crystal; symmetry; case; theory; result
ZrS2; P63mc; +3.6% uniaxial strain along [0001], other dimensions held; r2SCAN+D3(BJ); "energy relative to the unstrained cell 2.474 meV/atom; uniaxial stress, positive in tension 0.959 GPa"
SrSnF6; P312; +3.6% shear strain between [11-20] and [1-100]; DFT-PBEsol; "energy relative to the unstrained cell 0.469 meV/atom; shear stress 0.242 GPa"